First-principles data

HSE06 with spin–orbit coupling gives Zr2TeS3 in C2/m an undoped Seebeck coefficient along the third-best conducting direction at 300 K of -565 μV K⁻¹, an undoped Seebeck coefficient along the third-best conducting direction at 600 K of -399 μV K⁻¹ and an undoped Seebeck coefficient along the third-best conducting direction at 900 K of -334 μV K⁻¹.
hybrid DFT (HSE06) predicts that hexagonal SmH3 in P-3c1 has an intrinsic thermopower at 300 K of 100 μV K⁻¹, an intrinsic thermopower at 600 K of 58 μV K⁻¹ and an intrinsic thermopower at 900 K of 42 μV K⁻¹.